| crystal | symmetry | functional | result | experiment |
|---|---|---|---|---|
| Na2SrBe2H8 | R-3m | r2SCAN+rVV10 | density 2.00 g/cm³; energy above competing phases 11 meV/atom; cohesive energy 2.77 eV/atom | - |
| Al2CoRu | Fm-3m, no. 225 | r2SCAN | density 7.17 g/cm³; energy above competing phases -14 meV/atom; cohesive energy 5.19 eV/atom; states at Fermi level 0.28 per eV per atom | - |
| HgTi2Si2N5 | R-3m | PBEsol | density 6.01 g/cm³; states at Fermi level 0.16 per eV per atom | - |
| LaTlPb2 | P4/mmm | r2SCAN | density 10.58 g/cm³; energy above competing phases -7 meV/atom; cohesive energy 3.45 eV/atom; states at Fermi level 0.32 per eV per atom | - |
| RbSbTe2 | R-3m, no. 166 | r2SCAN+rVV10 | density 5.21 g/cm³; energy above competing phases -4 meV/atom; cohesive energy 2.76 eV/atom | - |
| TaH | I-4m2 | r2SCAN | density 14.78 g/cm³; energy above competing phases 12 meV/atom; cohesive energy 5.34 eV/atom; states at Fermi level 0.20 per eV per atom | TaH (phase not stated): density 15.1 g/cm³ (298 K) |
| In3O4P | P6_3, no. 173 | r2SCAN+rVV10 | density 5.29 g/cm³; energy above competing phases 66 meV/atom; cohesive energy 4.53 eV/atom | - |
| CSi | Amm2, no. 38 | r2SCAN+rVV10 | density 2.34 g/cm³; energy above competing phases 482 meV/atom; cohesive energy 6.10 eV/atom; states at Fermi level 0.05 per eV per atom | CSi (phase not stated): density 3.21 g/cm³ (300 K), cohesive energy 6.15 eV per atom |
| NaS7SiY3 | P6_3, no. 173 | r2SCAN | density 3.66 g/cm³; energy above competing phases 60 meV/atom; cohesive energy 5.09 eV/atom | density 3.821 g/cm³ (hexagonal, single crystal, calculated from cell, X-ray) |
| CGeNb3 | Cmcm, no. 63 | PBEsol | density 8.35 g/cm³; states at Fermi level 0.45 per eV per atom | - |
| BaP2Sn2 | R-3m, no. 166 | r2SCAN+rVV10 | density 5.30 g/cm³; energy above competing phases 6 meV/atom; cohesive energy 3.86 eV/atom | - |
| rock salt NTh | Fm-3m, no. 225 | PBE | density 11.80 g/cm³; energy above competing phases -156 meV/atom; cohesive energy 7.33 eV/atom; states at Fermi level 0.54 per eV per atom | density 11.9 g/cm³, cohesive energy 1426 kJ/mol (heats of formation) |
| CSZr2 MAX phase | P6_3/mmc, no. 194 | r2SCAN | density 6.06 g/cm³; cohesive energy 7.04 eV/atom; states at Fermi level 0.18 per eV per atom | density 6.2 g/cm³ |
| AlH4K | Cmcm, no. 63 | r2SCAN | density 1.40 g/cm³; energy above competing phases 41 meV/atom; cohesive energy 2.53 eV/atom | AlH4K (phase not stated): density 1.28 g/cm³ (experimental density, tetragonal) |
| Cl2NbS2 | P-1, no. 2 | r2SCAN+rVV10 | density 3.44 g/cm³; energy above competing phases -56 meV/atom; cohesive energy 4.39 eV/atom | Cl2NbS2 (monoclinic, C2/m): density 3.45 g/cm³ (X-ray density) |
| In4PtW | F222, no. 22 | r2SCAN+rVV10 | density 12.07 g/cm³; energy above competing phases 408 meV/atom; cohesive energy 4.07 eV/atom | - |
| Ca2NNa | P6_3/mmc, no. 194 | r2SCAN | density 1.81 g/cm³; energy above competing phases 7 meV/atom; cohesive energy 3.18 eV/atom; states at Fermi level 0.32 per eV per atom | - |
| PPoY2 | R-3m, no. 166 | r2SCAN+rVV10 | density 6.51 g/cm³; energy above competing phases -30 meV/atom; cohesive energy 5.31 eV/atom; states at Fermi level 0.40 per eV per atom | - |
| B2MgO8Sn4 | P-4, no. 81 | r2SCAN | density 4.18 g/cm³; energy above competing phases 171 meV/atom; cohesive energy 5.20 eV/atom | - |
| Th2NbN3 | Immm | r2SCAN+rVV10 | density 10.72 g/cm³; cohesive energy 7.27 eV/atom; states at Fermi level 0.381 per eV per atom | - |
| Be2In2Te5 | C2, no. 5 | r2SCAN | density 5.37 g/cm³; energy above competing phases 20 meV/atom; cohesive energy 3.08 eV/atom | - |
| BrOSb | Pnma, no. 62 | r2SCAN+D4 | density 4.80 g/cm³; energy above competing phases 26 meV/atom | - |
| LiSrGaN2 | P21/c | r2SCAN+rVV10 | density 4.94 g/cm³; energy above competing phases 12 meV/atom; cohesive energy 4.03 eV/atom | LiSrGaN2 (monoclinic): density 4.914 g/cm³ (173 K, calculated from X-ray cell) |
| CuAu3S2 | R-3m | r2SCAN+rVV10 | density 8.67 g/cm³; energy above competing phases 76 meV/atom; cohesive energy 3.67 eV/atom | - |
| La3InAl2H18 | P-3 | r2SCANh | density 4.21 g/cm³ | - |
| AsGaOSr | R3m, no. 160 | r2SCAN | density 4.92 g/cm³; energy above competing phases 9 meV/atom; cohesive energy 4.38 eV/atom | - |
| AgNbRb2Se4 | Fddd, no. 70 | r2SCAN+rVV10 | density 4.52 g/cm³; energy above competing phases -26 meV/atom; cohesive energy 3.88 eV/atom | - |
| LuO6Pb2Sb | C2/m, no. 12 | r2SCAN | density 9.57 g/cm³; cohesive energy 5.01 eV/atom | - |
| InNaSnTe4 | I-4, no. 82 | r2SCAN+rVV10 | density 4.77 g/cm³; energy above competing phases 46 meV/atom; cohesive energy 2.92 eV/atom | - |
| ZrNI | P42/nmc | r2SCAN+rVV10 | density 5.31 g/cm³; energy above competing phases 31 meV/atom; cohesive energy 5.71 eV/atom | ZrNI (FeOCl type, Pmmn): density 5.31 g/cm³ (X-ray density, X-ray powder diffraction) |
| Ir4Y3Zn7 | Immm, no. 71 | r2SCAN | density 10.06 g/cm³; cohesive energy 4.17 eV/atom; states at Fermi level 0.537 per eV per atom | - |
| SrO2 | C2/c | r2SCAN | density 4.54 g/cm³ | SrO2 (tetragonal, I4/mmm): density 4.78 g/cm³ (298 K) |